DFT results

formula; space group; case; functional; result
YAG (Y3Al5O12); Ia-3d; Si on O's site; r2SCAN meta-GGA; "Bader charge on Si for defect charge state q = +6 3.31 e; Bader charge on Si for defect charge state q = +4 1.77 e; Bader charge on Si for defect charge state q = +2 0.31 e; Bader charge on Si for defect charge state q = 0 -1.07 e; Bader charge on Si for defect charge state q = -1 -1.80 e; Bader charge on Si for defect charge state q = -2 -2.35 e"
2H-molybdenum diselenide; No. 194; Si substitutional on Se; r2SCAN+rVV10; "Bader charge on Si for defect charge state q = 0 0.21 e; Bader charge on Si for defect charge state q = -1 0.05 e"